Simulation summary

DFT-r2SCAN predicts that a (001) film of Ca2ScO3 (about 10 Å thick ({110} on the underlying cubic axes), with Sr for the outermost Ca) has a work function of 3.25 eV.
HISS predicts that the monoclinic ordered AlP₀.₆As₀.₄(100) surface (C2, monoclinic) (4.4 Å thick film) has a work function of 4.85 eV.
rev-vdW-DF2 predicts that an ultrathin sheet of monoclinic IrPt₂S₆ (C2/m, monoclinic) (1L) has a work function of 5.92 eV.
DFT (LDA) predicts that the cubic RuPdAs(110) surface (F-43m, cubic) (12.1 Å thick film) has a work function of 5.02 eV.
TM predicts that the tetragonal Sc₂PdSi₂(100) surface (P4/mbm, tetragonal) (6.3 Å thick film) has a work function of 3.71 eV.
r2SCAN+SOC predicts that the orthorhombic Ti₃Ir(010) surface (Immm, orthorhombic) (8.8 Å thick film) has a work function of 4.42 eV.
DFT (LDA) predicts that the (001) surface of Mg5Rh4Ga2 (P-1) (14.9 Å film) has a work function of 4.24 eV.
DFT-PBEsol predicts that the (001) surface of rock-salt GaTe (Fm-3m) (11.6 Å film) has a work function of 4.50 eV.
optPBE-vdW gives the (100) surface of BaCaPt (P4/nmm) (11.8 Å film) a work function of 2.85 eV.
r2SCAN+D3(BJ) gives the tetragonal Y₂ScIn₂(100) surface (P4/mbm, tetragonal) (15.6 Å thick film) a work function of 3.41 eV.
v2-sregTM predicts that a (110) film of Y5Te (about 13 Å thick, with Lu for the outermost Y) has a work function of 3.08 eV.
DFT-PBEsol predicts that the (110) surface of Zr2NbIn (P4/mmm) (9.9 Å film) has a work function of 4.35 eV.
DFT-HSE06 gives the rhombohedral BaCu₂Al(10-10) surface (R-3m, rhombohedral) (3.7 Å thick film) a work function of 3.45 eV.
DFT-PBEsol predicts that the (101) surface of Sc3Ir2Zn (P4/mmm) (9.1 Å film) has a work function of 3.71 eV.
optB88-vdW gives a (110) film of ZrTiCoPd (about 8 Å thick (on the ordered crystal's own axes), with Ir for the outermost Co) a work function of 3.77 eV.
optB88-vdW gives the orthorhombic PdGa₃(100) surface (Cmcm, orthorhombic) (5.1 Å thick film) a work function of 4.35 eV.
vdW-DF2 predicts that the (10-10) surface of MoCo5 (P-62m) (11.3 Å film) has a work function of 4.93 eV.
DFT-HSE06 predicts that the (101) surface of MoSi2-type Au2Al (I4/mmm) (12.4 Å film) (remark: doubtful) has a work function of 4.64 eV.
DFT-PBEsol predicts that the cubic zirconium mononitride(001) surface (6.8 Å thick film) (remark: doubtful) has a work function of 2.29 eV. In the lab, ZrN (Fm-3m) shows a work function of 3.9 eV.
DFT-r2SCAN gives a (100) surface slab of BaMnFeP₂ (thickness t ≈ 8 Å) (remark: doubtful) a work function of 3.47 eV.
DFT-PBEsol predicts that the orthorhombic ZrMo₂B₄(100) surface (Immm, orthorhombic) (7.8 Å thick film) has a work function of 4.38 eV.
r2SCAN+rVV10 gives the orthorhombic Mg₃Pd₃Ga₂(110) surface (Cmcm, orthorhombic) (7.7 Å thick film) a work function of 3.91 eV.
MGGAC predicts that the cubic PtPdCu₂(110) surface (Fm-3m, cubic) (4.2 Å thick film) has a work function of 5.22 eV.
rev-vdW-DF2 predicts that the (001) surface of RhPt3In (Cmcm) (7.9 Å film) has a work function of 5.31 eV.